[LDA] ZnSiPAs (space group #160), neutral Zn vacancy, simulation box of 28 atoms: N(E) within ~0.4 eV of E_F = 0.191 states/eV per atom
[PBEsol] Y₂ScInN₄ (space group #12), Sn-for-In substitution, on 1 of 4 sublattice sites: substitution energy E_sub = 0.46 eV
[PBE] PtNiAl₃ (space group #156): atomic volume = 15.1 Å^3/atom
[HSE06] zinc blende CdS(110), 8.3 Å slab: electron affinity = 3.89 eV; vs expt.: CdS (P63mc): electron affinity 4.5 eV (approximate value)
[PBE+D3(BJ)] LaB₂C₂ (space group #127): N(E) within ~0.4 eV of E_F = 0.195 states/eV per atom
[PBEsol] orthorhombic ZnSb, Ga-for-Zn substitution, doped with 12.5% gallium: calculated HOMO-LUMO energy gap ΔE_HL = 0.000 eV
[PBE] In₆As₂PSb₃ (space group #157): atomic volume = 32.4 Å^3/atom
[PBE+D3] α-SnO, nanosheet, 1 monolayer: ionization energy = 5.29 eV; vs expt.: SnO (P4/nmm): ionisation energy 4.65 eV (film, p-type, measured in air, photoelectron spectroscopy in air)
[r²SCAN] RbBe₂BO₃F₂ (space group #155), neutral Be vacancy, simulation box of 36 atoms: total spin magnetic moment of the cell = 2 μB, maximum site-projected spin moment = 0.370 μB
[HSE06@PBE] Y₂O₃(0001) (space group #167), 7.5 Å slab: calculated E_g (direct) = 4.558 eV; vs expt.: bulk Y2O3 (Ia-3): band gap 5.6 eV (approximate)
[HSE06] BiScSTe₂ (space group #160), nanosheet, 2 layers thick (remark: doubtful): electron affinity = 5.84 eV
[r²SCAN] Nb₂CN (space group #44), O-for-N substitution, on 1 of 8 sublattice sites: N(E) within ~0.4 eV of E_F = 0.446 states/eV per atom